[scalar-relativistic ωB97M-V] an isolated pair of neutral Ar and Cu atoms, lowest electronic state found, classical scattering by the repulsive part of the potential, by centre-of-mass energy (remark: not checked against measurements): momentum-transfer cross section (at 100 eV) = 3.16 Å², momentum-transfer cross section (at 300 eV) = 1.86 Å², momentum-transfer cross section (at 1000 eV) = 0.988 Å², momentum-transfer cross section (at 3000 eV) = 0.476 Å²
[scalar-relativistic Hartree-Fock] isolated neutral Zr–Pt atom pair, lowest electronic state found, classical scattering by the repulsive part of the potential, by centre-of-mass energy (remark: not checked against measurements): momentum-transfer cross section (at 100 eV) = 4.98 Å², momentum-transfer cross section (at 300 eV) = 3.33 Å², momentum-transfer cross section (at 1000 eV) = 1.97 Å², momentum-transfer cross section (at 3000 eV) = 1.09 Å²
[scalar-relativistic LDA] an isolated pair of neutral Be and Mn atoms, lowest electronic state found, classical scattering by the repulsive part of the potential, by centre-of-mass energy (remark: not checked against measurements): momentum-transfer cross section (at 100 eV) = 1.64 Å², momentum-transfer cross section (at 300 eV) = 0.879 Å², momentum-transfer cross section (at 1000 eV) = 0.364 Å², momentum-transfer cross section (at 3000 eV) = 0.143 Å²
[scalar-relativistic LDA] isolated neutral Ba–Hf atom pair, lowest electronic state found, classical scattering by the repulsive part of the potential, by centre-of-mass energy (remark: not checked against measurements): momentum-transfer cross section (at 100 eV) = 5.76 Å², momentum-transfer cross section (at 300 eV) = 3.70 Å², momentum-transfer cross section (at 1000 eV) = 2.11 Å², momentum-transfer cross section (at 3000 eV) = 1.19 Å²
[scalar-relativistic r²SCAN] isolated neutral Mg–Rb atom pair, lowest electronic state found, classical scattering by the repulsive part of the potential, by centre-of-mass energy (remark: not checked against measurements): momentum-transfer cross section (at 100 eV) = 3.74 Å², momentum-transfer cross section (at 300 eV) = 2.00 Å², momentum-transfer cross section (at 1000 eV) = 0.972 Å², momentum-transfer cross section (at 3000 eV) = 0.441 Å²
[scalar-relativistic LDA] isolated neutral P–Sr atom pair, lowest electronic state found, classical scattering by the repulsive part of the potential, by centre-of-mass energy (remark: not checked against measurements): momentum-transfer cross section (at 100 eV) = 3.97 Å², momentum-transfer cross section (at 300 eV) = 2.32 Å², momentum-transfer cross section (at 1000 eV) = 1.10 Å², momentum-transfer cross section (at 3000 eV) = 0.519 Å²
[scalar-relativistic r²SCAN] isolated neutral O–Hg atom pair, lowest electronic state found, classical scattering by the repulsive part of the potential, by centre-of-mass energy (remark: not checked against measurements): momentum-transfer cross section (at 100 eV) = 3.12 Å², momentum-transfer cross section (at 300 eV) = 1.91 Å², momentum-transfer cross section (at 1000 eV) = 0.991 Å², momentum-transfer cross section (at 3000 eV) = 0.480 Å²
[scalar-relativistic r²SCAN] isolated neutral Mo–Pb atom pair, lowest electronic state found, classical scattering by the repulsive part of the potential, by centre-of-mass energy (remark: not checked against measurements): momentum-transfer cross section (at 100 eV) = 5.78 Å², momentum-transfer cross section (at 300 eV) = 3.67 Å², momentum-transfer cross section (at 1000 eV) = 2.10 Å², momentum-transfer cross section (at 3000 eV) = 1.17 Å²
[scalar-relativistic LDA] an isolated pair of neutral Ag and Re atoms, lowest electronic state found, classical scattering by the repulsive part of the potential, by centre-of-mass energy (remark: not checked against measurements): momentum-transfer cross section (at 100 eV) = 5.10 Å², momentum-transfer cross section (at 300 eV) = 3.38 Å², momentum-transfer cross section (at 1000 eV) = 2.00 Å², momentum-transfer cross section (at 3000 eV) = 1.14 Å²
[scalar-relativistic r²SCAN] isolated neutral Ga–Cd atom pair, lowest electronic state found, classical scattering by the repulsive part of the potential, by centre-of-mass energy (remark: not checked against measurements): momentum-transfer cross section (at 100 eV) = 4.45 Å², momentum-transfer cross section (at 300 eV) = 2.86 Å², momentum-transfer cross section (at 1000 eV) = 1.55 Å², momentum-transfer cross section (at 3000 eV) = 0.822 Å²
[scalar-relativistic LDA] isolated neutral Mo–Ta atom pair, lowest electronic state found, classical scattering by the repulsive part of the potential, by centre-of-mass energy (remark: not checked against measurements): momentum-transfer cross section (at 100 eV) = 4.55 Å², momentum-transfer cross section (at 300 eV) = 3.14 Å², momentum-transfer cross section (at 1000 eV) = 1.88 Å², momentum-transfer cross section (at 3000 eV) = 1.06 Å²
[scalar-relativistic Hartree-Fock] isolated neutral Na–Zr atom pair, lowest electronic state found, classical scattering by the repulsive part of the potential, by centre-of-mass energy (remark: not checked against measurements): momentum-transfer cross section (at 100 eV) = 3.52 Å², momentum-transfer cross section (at 300 eV) = 1.91 Å², momentum-transfer cross section (at 1000 eV) = 0.949 Å², momentum-transfer cross section (at 3000 eV) = 0.436 Å²
[scalar-relativistic LDA] isolated neutral Li–Tl atom pair, lowest electronic state found, classical scattering by the repulsive part of the potential, by centre-of-mass energy (remark: not checked against measurements): momentum-transfer cross section (at 100 eV) = 2.37 Å², momentum-transfer cross section (at 300 eV) = 1.26 Å², momentum-transfer cross section (at 1000 eV) = 0.561 Å², momentum-transfer cross section (at 3000 eV) = 0.237 Å²
[scalar-relativistic PBE0] an isolated pair of neutral Si and Pt atoms, lowest electronic state found, classical scattering by the repulsive part of the potential, by centre-of-mass energy (remark: not checked against measurements): momentum-transfer cross section (at 100 eV) = 3.90 Å², momentum-transfer cross section (at 300 eV) = 2.48 Å², momentum-transfer cross section (at 1000 eV) = 1.31 Å², momentum-transfer cross section (at 3000 eV) = 0.663 Å²
[scalar-relativistic r²SCAN] isolated neutral Li–Ar atom pair, lowest electronic state found, classical scattering by the repulsive part of the potential, by centre-of-mass energy (remark: not checked against measurements): momentum-transfer cross section (at 100 eV) = 1.68 Å², momentum-transfer cross section (at 300 eV) = 0.738 Å², momentum-transfer cross section (at 1000 eV) = 0.273 Å², momentum-transfer cross section (at 3000 eV) = 0.0870 Å²
[scalar-relativistic Hartree-Fock] isolated neutral K–Sr atom pair, lowest electronic state found, classical scattering by the repulsive part of the potential, by centre-of-mass energy (remark: not checked against measurements): momentum-transfer cross section (at 100 eV) = 4.72 Å², momentum-transfer cross section (at 300 eV) = 2.63 Å², momentum-transfer cross section (at 1000 eV) = 1.25 Å², momentum-transfer cross section (at 3000 eV) = 0.593 Å²
[scalar-relativistic CCSD(T)] isolated neutral Cr–Ga atom pair, lowest electronic state found, classical scattering by the repulsive part of the potential, by centre-of-mass energy (remark: not checked against measurements; less sure, as one determinant describes the pair poorly): momentum-transfer cross section (at 100 eV) = 3.61 Å², momentum-transfer cross section (at 300 eV) = 2.17 Å², momentum-transfer cross section (at 1000 eV) = 1.10 Å², momentum-transfer cross section (at 3000 eV) = 0.571 Å²
[scalar-relativistic MP2] isolated neutral P–Ar atom pair, lowest electronic state found, classical scattering by the repulsive part of the potential, by centre-of-mass energy (remark: not checked against measurements): momentum-transfer cross section (at 100 eV) = 3.38 Å², momentum-transfer cross section (at 300 eV) = 1.86 Å², momentum-transfer cross section (at 1000 eV) = 0.797 Å², momentum-transfer cross section (at 3000 eV) = 0.340 Å²
[scalar-relativistic r²SCAN] isolated neutral Si–Rb atom pair, lowest electronic state found, classical scattering by the repulsive part of the potential, by centre-of-mass energy (remark: not checked against measurements): momentum-transfer cross section (at 100 eV) = 3.99 Å², momentum-transfer cross section (at 300 eV) = 2.22 Å², momentum-transfer cross section (at 1000 eV) = 1.05 Å², momentum-transfer cross section (at 3000 eV) = 0.489 Å²
[scalar-relativistic Hartree-Fock] isolated neutral Si–Zr atom pair, lowest electronic state found, classical scattering by the repulsive part of the potential, by centre-of-mass energy (remark: not checked against measurements): momentum-transfer cross section (at 100 eV) = 3.94 Å², momentum-transfer cross section (at 300 eV) = 2.30 Å², momentum-transfer cross section (at 1000 eV) = 1.09 Å², momentum-transfer cross section (at 3000 eV) = 0.514 Å²
[scalar-relativistic LDA] isolated neutral Ni–Tl atom pair, lowest electronic state found, classical scattering by the repulsive part of the potential, by centre-of-mass energy (remark: not checked against measurements): momentum-transfer cross section (at 100 eV) = 4.62 Å², momentum-transfer cross section (at 300 eV) = 2.97 Å², momentum-transfer cross section (at 1000 eV) = 1.67 Å², momentum-transfer cross section (at 3000 eV) = 0.933 Å²
[scalar-relativistic ωB97M-V] isolated neutral Cr–La atom pair, lowest electronic state found, classical scattering by the repulsive part of the potential, by centre-of-mass energy (remark: not checked against measurements): momentum-transfer cross section (at 100 eV) = 4.19 Å², momentum-transfer cross section (at 300 eV) = 2.69 Å², momentum-transfer cross section (at 1000 eV) = 1.48 Å², momentum-transfer cross section (at 3000 eV) = 0.782 Å²
[scalar-relativistic PBE0] isolated neutral Sc–Se atom pair, lowest electronic state found, classical scattering by the repulsive part of the potential, by centre-of-mass energy (remark: not checked against measurements): momentum-transfer cross section (at 100 eV) = 3.97 Å², momentum-transfer cross section (at 300 eV) = 2.37 Å², momentum-transfer cross section (at 1000 eV) = 1.17 Å², momentum-transfer cross section (at 3000 eV) = 0.577 Å²
[scalar-relativistic LDA] isolated neutral Al–Ca atom pair, lowest electronic state found, classical scattering by the repulsive part of the potential, by centre-of-mass energy (remark: not checked against measurements): momentum-transfer cross section (at 100 eV) = 3.30 Å², momentum-transfer cross section (at 300 eV) = 1.73 Å², momentum-transfer cross section (at 1000 eV) = 0.752 Å², momentum-transfer cross section (at 3000 eV) = 0.324 Å²
[scalar-relativistic CCSD(T)] an isolated pair of neutral I and Bi atoms, lowest electronic state found, classical scattering by the repulsive part of the potential, by centre-of-mass energy (remark: not checked against measurements): momentum-transfer cross section (at 100 eV) = 6.44 Å², momentum-transfer cross section (at 300 eV) = 4.15 Å²
[scalar-relativistic PBE0] an isolated pair of neutral Na and Kr atoms, lowest electronic state found, classical scattering by the repulsive part of the potential, by centre-of-mass energy (remark: not checked against measurements): momentum-transfer cross section (at 100 eV) = 3.34 Å², momentum-transfer cross section (at 300 eV) = 1.84 Å², momentum-transfer cross section (at 1000 eV) = 0.905 Å², momentum-transfer cross section (at 3000 eV) = 0.408 Å²
[scalar-relativistic ωB97M-V] an isolated pair of neutral Mg and Ga atoms, lowest electronic state found, classical scattering by the repulsive part of the potential, by centre-of-mass energy (remark: not checked against measurements): momentum-transfer cross section (at 100 eV) = 2.96 Å², momentum-transfer cross section (at 300 eV) = 1.74 Å², momentum-transfer cross section (at 1000 eV) = 0.843 Å², momentum-transfer cross section (at 3000 eV) = 0.386 Å²
[scalar-relativistic PBE0] isolated neutral O–W atom pair, lowest electronic state found, classical scattering by the repulsive part of the potential, by centre-of-mass energy (remark: not checked against measurements): momentum-transfer cross section (at 100 eV) = 2.71 Å², momentum-transfer cross section (at 300 eV) = 1.72 Å², momentum-transfer cross section (at 1000 eV) = 0.914 Å², momentum-transfer cross section (at 3000 eV) = 0.445 Å²
[scalar-relativistic ωB97M-V] isolated neutral O–In atom pair, lowest electronic state found, classical scattering by the repulsive part of the potential, by centre-of-mass energy (remark: not checked against measurements): momentum-transfer cross section (at 100 eV) = 2.99 Å², momentum-transfer cross section (at 300 eV) = 1.75 Å², momentum-transfer cross section (at 1000 eV) = 0.874 Å², momentum-transfer cross section (at 3000 eV) = 0.398 Å²
[scalar-relativistic CCSD(T)] isolated neutral Ni–Rh atom pair, lowest electronic state found, classical scattering by the repulsive part of the potential, by centre-of-mass energy (remark: not checked against measurements; less sure, as one determinant describes the pair poorly): momentum-transfer cross section (at 100 eV) = 3.84 Å², momentum-transfer cross section (at 300 eV) = 2.45 Å², momentum-transfer cross section (at 1000 eV) = 1.39 Å², momentum-transfer cross section (at 3000 eV) = 0.761 Å²
[scalar-relativistic ωB97M-V] an isolated pair of neutral Ga and Ir atoms, lowest electronic state found, classical scattering by the repulsive part of the potential, by centre-of-mass energy (remark: not checked against measurements): momentum-transfer cross section (at 100 eV) = 4.54 Å², momentum-transfer cross section (at 300 eV) = 2.94 Å², momentum-transfer cross section (at 1000 eV) = 1.67 Å², momentum-transfer cross section (at 3000 eV) = 0.944 Å²
[scalar-relativistic Hartree-Fock] isolated neutral Ge–Br atom pair, lowest electronic state found, classical scattering by the repulsive part of the potential, by centre-of-mass energy (remark: not checked against measurements): momentum-transfer cross section (at 100 eV) = 4.15 Å², momentum-transfer cross section (at 300 eV) = 2.51 Å², momentum-transfer cross section (at 1000 eV) = 1.39 Å², momentum-transfer cross section (at 3000 eV) = 0.724 Å²